Q: What does r2SCAN give for N at the Σ13 (510)[001] STGB in fcc Cu (most favorable interstitial site, 1 solute per 0.98 nm² of boundary) (remark: this method missed its lab check)?
A: The solute binding energy relative to an interstitial site in bulk Cu, negative if bound is -1.08 eV.